Calculated properties

compound	space group	case	method	largest single-site spin moment (m_max) [μ_B]	E(ε) − E(0) [meV/atom]	uniaxial normal stress (compression negative) [GPa]
CoMnO₇V₂	C2	-3% uniaxial deformation along [010]	PBEsol	3.510	2.377	-2.130